bare TiN(100), reaction Mo(CO)6 → Mo(CO)5* + CO* at a full inhibitor layer of methanesulfonic acid (bound by MeSO3H → CH3SO3* + ½ H2; 5.6 per nm²), 1.78 nm² cell, gas at 10 Pa
functional: transition-state theory on rev-vdW-DF2//r2SCAN+rVV10
remark: not checked against measurements; from a constrained structure, not a true saddle; its electronic state is in doubt; the final products' energy is unknown; with estimated vibrations
log10 of the net rate per site in s⁻¹, ignoring competing reactions (150 °C): -85.2
log10 of the net rate per site in s⁻¹, ignoring competing reactions (250 °C): -69.3
log10 of the net rate per site in s⁻¹, ignoring competing reactions (350 °C): -58.4

amorphous SiO2 with 4.1 OH per nm², reaction CoCp(CO)2 → Co(C5H5)(CO)* + CO (CoCp(CO)2 = dicarbonyl(cyclopentadienyl)cobalt) at a full inhibitor layer of acetic acid (bound by AcOH + OH* → C2H3O2* + H2O; 3.4 per nm²), 1.45 nm² cell, gas at 10 Pa
functional: transition-state theory on ωB97M-V//r2SCAN+rVV10
remark: not checked against measurements; from a constrained structure, not a true saddle; one patch of a glass that a learned potential made; the slab has a lower form; with estimated vibrations
log10 of the rate constant of the reaction from the adsorbed state in s⁻¹ (250 °C): -5.2

clean W(110), reaction Al(iBu)3 → Al(iBu)2* + iBu* (Al(iBu)3 = triisobutylaluminium) at a full inhibitor layer of butanethiol (bound by BuSH → C4H9S* + ½ H2; 6.1 per nm²), 1.48 nm² cell
functional: rev-vdW-DF2//r2SCAN+rVV10
remark: not checked against measurements; from a constrained structure, not a true saddle
transition-state energy (relative to the separated reactants): 11.19 eV
activation barrier (from the adsorbed state): 11.68 eV
shift of the transition-state energy by the inhibitor (inhibited less uninhibited surface, each at its best site): 13.77 eV

HfO$_2$ (amorphous, 6.7 OH/nm²) with the adsorbate from O-H* + Ru(PhEt)(Et-chd) → O-Ru(PhEt)(Et-chd·H)*, reaction Ru(PhEt)(Et-chd·H)* + H2 → Ru(Et-chd·H)(H2)* + PhEt (with further changes of bonds), 1.19 nm² cell
functional: rev-vdW-DF2//r2SCAN+rVV10
remark: not checked against measurements; one patch of a glass that a learned potential made; other bonds change too; the precursor's own reaction is doubtful
reaction energy (from the separated reactants to the adsorbed products): -0.02 eV
reaction energy (from the separated reactants to the separated products): 0.01 eV
desorption energy of the gaseous product: 0.03 eV

clean Ru(0001), reaction Ru(acac)3 → Ru(acac)2* + acac* (Ru(acac)3 = tris(acetylacetonato)ruthenium) at a full inhibitor layer of bis(dimethylamino)dimethylsilane (bound by SiMe2(NMe2)2 → SiC6H17N2* + ½ H2; 1.9 per nm²), less one molecule per cell,, 1.57 nm² cell
functional: optB88-vdW//r2SCAN+rVV10
remark: not checked against measurements; the top may be a constrained point on the way into the layer
transition-state energy (relative to the separated reactants): 0.27 eV
shift of the transition-state energy by the inhibitor (inhibited less uninhibited surface, each at its best site): 3.18 eV

clean Cu(111), H2 adsorbed on a full inhibitor layer of 1,3-dimethylimidazol-2-ylidene (bound by IMe → C5H7N2* + ½ H2; 3.4 per nm²), 1.48 nm² cell
functional: RPBE//r2SCAN+rVV10
remark: r2SCAN+rVV10 missed its lab check on layers' densities and losses
molecular adsorption energy (negative if bound): 0.02 eV

amorphous Al$_2$O$_3$ with 7.2 OH per nm² after the reaction O-H* + Ru(C$_6$H$_6$)(chd) → O-Ru(C$_6$H$_6$)(chd·H)*, reaction Ru(C6H6)(chd·H)* + H2 → RuH(C6H6)* + chd·H2, 1.11 nm² cell
functional: optB88-vdW//r2SCAN+rVV10
remark: not checked against measurements; a higher saddle may lie on the way; a lower path may exist; one patch of a glass that a learned potential made; the slab has a lower form
activation barrier (from the adsorbed state): 0.69 eV
transition-state energy (relative to the separated reactants): 0.54 eV

a-MoO$_3$ surface (4.1 OH nm⁻²) representing the native oxide of molybdenum, bis(ethylcyclopentadienyl)ruthenium adsorbed on a full inhibitor layer of butanethiol (bound by BuSH + OH* → C4H9S* + H2O; 4.1 per nm²), less one molecule per cell,, 1.46 nm² cell
functional: transition-state theory on rev-vdW-DF2//r2SCAN+rVV10
remark: not checked against measurements; one patch of a glass that a learned potential made; with estimated vibrations
Arrhenius activation energy of molecular desorption (250 °C): 0.78 eV
log10 of the rate constant of molecular desorption in s⁻¹ (150 °C): 9.0
log10 of the rate constant of molecular desorption in s⁻¹ (250 °C): 10.8
log10 of the rate constant of molecular desorption in s⁻¹ (350 °C): 12.0